Calculated properties

CaCuOS (Pmmm) (at 3 GPa) was studied in DFT (PBE), where its a equals 3.601 angstrom, its unit-cell parameter b equals 4.063 angstrom, its unit-cell edge length c equals 4.403 angstrom, its D_calc equals 3.909 g/cm³, its mean nearest-neighbor separation equals 2.245 angstrom and its shortest Cu–neighbor distance in the first coordination shell equals 2.032 angstrom.
GdNi2Ge2 (I4/mmm) was studied in DFT (PBE), where its volume per atom equals 16.5 A^3/atom.
Within GW (G0W0@PBE), hexagonal KSr2AsI2 (P-6m2, No. 187) is found to have a computed Eg (direct) of 1.814 eV.
Within PET-OMat-S (machine-learned potential), monoclinic Pt3PdSi4 (platinum palladium silicide) (Pm, No. 6) is found to have a bulk elastic modulus of 167 GPa.
Within HSE06 hybrid DFT, monoclinic ScAlIn2N4 (scandium aluminum indium nitride) (P2/m, No. 10) (under biaxial strain of +2% in the (001) plane) (remark: doubtful: it includes the strain energy of another functional's geometry) is found to have a strain energy per atom of 25.68 meV/atom.
Within CHGNet 0.3.0 (machine-learned potential), cubic CuPdNiGa intermetallic (F-43m, No. 216) (at 10 gigapascals) is found to have a volume per atom of 12.3 A^3/atom.
Within DFT (PBEsol), tetragonal SrLaGaO4 (strontium lanthanum gallium oxide) (I4mm, No. 107) (under biaxial strain of -0.75% in the (110) plane) is found to have a volume per atom of 13.0 A^3/atom.
trigonal K2TiF6 (potassium titanium fluoride) (P-3m1, No. 164) ([11-20]–[1-100] shear strain: +1.5%) was studied in DFT (PBE), where its strain energy per atom equals 0.174 meV/atom and its stress in shear equals 0.243 GPa.
Mg4HfSiO8 (C2/m) was studied in DFT (PBE), where its electron effective mass equals 0.42 m0.
cubic Pb3WS6 (lead tungsten sulfide) (Fm-3m, No. 225) was studied in PET-MAD-S 1.6 (machine-learned potential), where its lowest optical phonon frequency at Γ (imaginary shown as negative) equals -179.0 cm-1.
hexagonal TaV2N3 (tantalum vanadium nitride) (P-6m2, No. 187) was studied in DFT-LDA, where its E_f equals -1.51 eV atom⁻¹.
hexagonal GeSb4Te7 (P-3m1, No. 164) (under biaxial strain of -2.4% in the (0001) plane) was studied in rVV10 (remark: without LO-TO splitting), where its highest phonon wavenumber at q = 0 (without LO–TO splitting) equals 167 cm-1.